LAK predicts that the (001) surface of rutile-type ZrO2 (P42/mnm) (8.1 Å film) has an IP of 5.48 eV.
PBE+D3(BJ) predicts that the neutral chlorine vacancy (V_Cl) in demicheleite-(Cl) (BiSCl) (24-site supercell) has an average outward relaxation of the first-neighbor shell around the defect of -0.064 Å and a maximum host-atom displacement of 0.096 Å.
PBE gives ordered LiZn0.5Cd0.5P (P-4m2, #115) a unit-cell parameter a of 4.200 Å and a lattice constant c of 5.948 Å.
PET-OMat-S (machine-learned potential) gives ordered In0.625Al0.375Te (C2, #5) an average volume per atom of 32.3 Å³ per atom.
MS2 predicts that a substitutional tin impurity at the arsenic site (Sn_As) in SC16 GaAs (Pa-3, #205) (on 1 of 16 sublattice sites) has a theoretical energy gap between occupied and unoccupied states of 0.000 eV.
PBEsol gives B substituting for C (next to 3 Si and 1 Sn) in GeSiCSn (Pm) (8.33% B) an electronic DOS in a window of about ±0.4 eV centered on the Fermi energy of 0.079 states/eV per atom.
PBE gives NaScZn4N4 (P2/m, #10) a theoretical band-gap energy of 1.00 eV.
r2SCAN+D3(BJ) gives neutral antisite selenium on the sulfur sublattice (Se_S) in NbWSSe3 (P3m1, #156) (24-site supercell) an average outward relaxation of the first-neighbor shell around the defect of 0.080 Å and a maximum host-atom displacement of 0.091 Å.